{"compound": "Hf₂B₂C", "space_group": "P6₃/mmc, No. 194", "method": "DFT (r2SCAN)", "density ρ [g/cm^3]": 11.85, "energy relative to competing phases [meV/atom]": 45, "E_coh [eV atom⁻¹]": 7.61, "DOS at EF [per eV per atom]": 0.09}
{"compound": "KSbS₂", "space_group": "Cc, No. 9", "method": "DFT (r2SCAN)", "ε∞ (r2SCAN)": 4.71}
{"compound": "YScO₃ (112̄0)", "space_group": "P6₃cm, No. 185", "method": "DFT (r2SCAN)", "surface energy γ [J m⁻²]": 1.1}
{"compound": "orthorhombic ZnSiN₂", "space_group": "Pna2₁, No. 33", "method": "DFT (r2SCAN)", "density ρ [g/cm^3]": 4.91, "energy relative to competing phases [meV/atom]": -206, "E_coh [eV atom⁻¹]": 4.90}
{"compound": "MgNiO₃", "space_group": "R3̄, No. 148", "method": "hybrid DFT (HSE06)", "calculated Eg [eV]": 3.1}
{"compound": "MgB₇ (0 1 1)", "space_group": "Imma, No. 74", "method": "DFT (r2SCAN)", "surface energy γ [J m⁻²]": 2.8}
{"compound": "YNbB₄", "space_group": "P6/mmm, No. 191", "method": "phonons alone in r2SCAN, at 300 K", "electron λ_mfp (300 K, r2SCAN, any SOC correction applied) [nm]": 15.2, "phonon-limited electrical resistivity at 300 K (r2SCAN, including any spin-orbit correction) [μΩ·cm]": 22.96}
{"compound": "CaAgVO4", "space_group": "Pnma", "method": "hybrid DFT (HSE06)", "calculated smallest direct gap [eV]": 3.94, "calculated band gap in the presence of spin-orbit coupling [eV]": 3.72}
{"compound": "D019 Ti₃Al", "method": "r2SCAN, from the Fermi surface", "⟨ħω_p⟩ [eV]": 2.26}
{"compound": "YAl₃O₆", "space_group": "C2/m, No. 12", "system": "temperature: 300, grain: 20", "method": "Boltzmann equation in PET-MAD, on a structure that the potential relaxed and DFT didn't", "orientationally averaged κph at T = 300 K from the BTE with MLIP force constants [W/m-K]": 12.42, "MLIP-BTE lattice thermal conductivity κL in the best-conducting direction at 300 K [W/m-K]": 13.66, "LTC in the most thermally resistive direction at 300 K from the phonon Boltzmann equation with MLIP force constants [W/m-K]": 10.99, "ratio of largest to smallest principal lattice thermal conductivity at 300 K from the phonon Boltzmann equation with a machine-learnt potential": 1.24, "isotropic average of κl at 300 K in the absence of isotopic disorder (MLFF-based Boltzmann transport calculation) [W/m-K]": 12.43, "average phonon linewidth-to-frequency ratio at 300 K from the Boltzmann transport equation with a machine-learned interatomic potential [%]": 1.44}
{"compound": "CsCuSeS3", "space_group": "P213", "method": "r2SCAN+rVV10", "calculated Eg [eV]": 1.9}
{"compound": "As2Se3", "space_group": "C2/m", "method": "DFT (r2SCAN)", "ε∞ (r2SCAN)": 17.48, "lab value": "As2Se3 (phase not stated): electronic permittivity 10.5 (along a, 300 K)"}
{"compound": "MgIn₆As₄Se₄", "space_group": "F4̄3m, No. 216", "method": "r2SCAN+rVV10", "net magnetic moment μ [μB/atom]": 0.0}
{"compound": "MgGeN₂", "space_group": "Pmc2₁, No. 26", "method": "DFT (r2SCAN)", "E_f [eV atom⁻¹]": -0.7}
{"compound": "BeGaAsTe", "space_group": "Pna2₁, No. 33", "method": "r2SCAN+rVV10", "min. optical phonon freq. (Γ point) [cm⁻¹]": 61, "highest Γ-point phonon frequency including LO–TO splitting [cm⁻¹]": 558, "maximum principal static relative permittivity": 11.4}
{"compound": "Na₂SrN₆", "space_group": "Immm, No. 71", "method": "DFT (r2SCAN)", "mean atomic volume [Å3/atom]": 14}